According to PBEsol on HSE06 geometries, the vacancy-niobium pair (V_{O}–Nb_{Zr}) in monoclinic ZrO2 (charge -1, spin 1, on the O site with 4 Zr at a mean 2.21 Å, about C1 symmetry, nucleus: Zr with 6 O at 2.01 to 2.32 Å, 3.3 Å from the atom with the most spin) (remark: hardly checked against measurements for such a metal; the isotropic part is numerically unsure by about 3 MHz; the isotropic part lacks core polarization) has an isotropic ⁹¹Zr hyperfine coupling a of 5.77 MHz.

At the PBEsol on HSE06 geometries level, the gallium-carbon pair (Ga_{Hf}–C_{O}) in HfZrO4 in Pc (polar orthorhombic phase, Hf and Zr in alternate (001) planes, charge 0, spin 1/2, on the O site with 2 Hf and 1 Zr at a mean 2.11 Å, about C1 symmetry, nucleus: Zr with 7 O at 2.08 to 2.24 Å, 3.1 Å from the atom with the most spin) (remark: this charge is never the stable one; the isotropic part is numerically unsure by about 3 MHz; the isotropic part lacks core polarization) shows an isotropic ⁹¹Zr hyperfine coupling a of -16.7 MHz.